Crystal	Symmetry	Case	Theory	Result
TaTiMn4B2	Amm2	+1.6% uniaxial strain along [100]	DFT-PBEsol	maximum distance from B to its first-shell neighbors 2.501 Å; mean transverse strain ε_trans -0.389 %
Fe₂CoNiB₄	Amm2	biaxial ε∥ = -0.5%, (010) plane	DFT-PBEsol	maximum distance from B to its first-shell neighbors 2.143 Å; out-of-plane strain normal to (010) 0.575 %
Ga₂AlB₂As₅	Cm	biaxial ε∥ = +0.5%, (010) plane	DFT-r2SCAN	maximum distance from B to its first-shell neighbors 2.220 Å; out-of-plane strain normal to (010) -0.212 %
Fe2AlB2	Cmmm	+2.4% uniaxial strain along [100]	DFT-r2SCAN	maximum distance from B to its first-shell neighbors 1.759 Å; mean transverse strain ε_trans -0.568 %
V₃B₄	Immm	+3% [001] uniaxial strain	DFT-r2SCAN	maximum distance from B to its first-shell neighbors 1.769 Å; mean transverse strain ε_trans -0.488 %
B₃P₂As	Pmm2	under an applied pressure of 16 GPa	DFT-PBEsol	maximum distance from B to its first-shell neighbors 2.001 Å; relative change in volume ΔV/V0 -8.160 %
manganese tetraboride	Pnnm	biaxial ε∥ = +3%, (100) plane	DFT-PBEsol	maximum distance from B to its first-shell neighbors 2.170 Å; out-of-plane strain normal to (100) -1.193 %
Al3BNP3	Cm	+1% biaxial strain in the (010) plane	DFT-r2SCAN	maximum distance from B to its first-shell neighbors 1.631 Å; out-of-plane strain normal to (010) -0.531 %